InGaAl2Sb4 [R3m] by PET-MAD-S 1.6 (machine-learned potential) => formation energy -0.2 eV/atom
Cd2SO [P4/mmm] by RPBE => V/N 18 Å³ per atom
RhCoAl2 [P4/mmm], substitutional Cu on the Rh site, 1 in 8 by GGA-PBE => substitutional energy 1.9 eV
NaLiNb2O6 [R3] by GW (G₀W₀@PBE) => theoretical bandgap 4.6 eV
InAl3As4 [Cc] by GGA-PBEsol => formation energy -0.4 eV/atom
LiFeP [P4/nmm], (100) face, 3.7 Å film by r²SCAN (remark: doubtful: it includes the strain energy of another functional's geometry) => surface formation energy 1.7 J m-2
BiInSe2Te [R3m], ultrathin sheet, 2 layers by HSE06@PBE (remark: doubtful) => electron affinity 4.7 eV
W2V2S7Se [Pm] by vdW-DF-cx (remark: doubtful) => DOS within ~0.4 eV of EF 0.447 states/eV per atom
WMoSe4 [Pmma] by r2SCAN+rVV10 (remark: doubtful) => average electron effective mass 0.66 m_e
MnW3Co2Ni2 [Fmm2] by GGA-PBEsol (remark: doubtful: it includes the strain energy of another functional's geometry) => mixing energy relative to Mn2CoNi and W2CoNi in the Pmmm structure -15.89 meV atom⁻¹
rock salt hafnium nitride, neutral B at an interstitial site, 54-atom cell, Hf-rich by PET-OMAD-S (machine-learned potential) => E_f 3.9 eV
Sb2Ge3O9, Si substituting for Ge in a sheet, 1 in 6 by r²SCAN => ionization energy 6.7 eV
LiYS2 [R-3m], neutral Y interstitial, 28-atom cell, from the pure elements by MACE-MPA-0+D3(BJ) (machine-learned potential) => E_f -0.8 eV
ScGaAl2N4 [Pm], under +1.6% of biaxial strain in the (001) plane ({10-10} on the underlying hexagonal axes) by GGA-PBE => lattice parameter a 5.284 Å, b 3.296 Å, length of lattice vector c 5.565 Å
Ta2Nb3Mo [P-3m1] by rSCAN => theoretical bandgap 0.0 eV
SbScSeTe2 [R3m] by PBE+D3(BJ) => V/N 28 Å³ per atom
GdO [F-43m], La substituting for Gd, 1 in 16 by r²SCAN => DOS within ~0.4 eV of EF 0.283 states/eV per atom, spin polarization near the Fermi level 69.29 %, total spin magnetic moment of the cell 119.9 μ_B, maximum local spin moment 7.014 μ_B
SnGeTe2 [Cm], (010) surface, 8.6 Å film by revPBE => theoretical bandgap 0.9 eV
copper (Cu) [Fm-3m], (110) face, 14.2 Å film by GGA-PBEsol => work function Φ 4.5 eV; vs lab value: work function = 4.45 eV (fcc, (110) face)
PdPtTe2 [P-3m1] by GGA-PBEsol => DOS within ~0.4 eV of EF 0.501 states/eV per atom
Li6VBr4Cl4 [I4/mmm] by GGA-PBE => maximum local spin moment 2.543 μ_B
Fe2Ni [Cmme] by r²SCAN => DOS within ~0.2 eV of EF 0.741 states/eV per atom, spin polarization near the Fermi level -64.12 %, maximum local spin moment 2.737 μ_B
cadmium chloride (CdCl2) [R-3m], ultrathin sheet, 2 layers by DFT-LDA => electron affinity 4.8 eV
pentatantalum trisilicide (Ta5Si3) [Fmmm], neutral Si vacancy (10-fold site), 32-atom cell by r²SCAN => DOS within ~0.4 eV of EF 0.319 states/eV per atom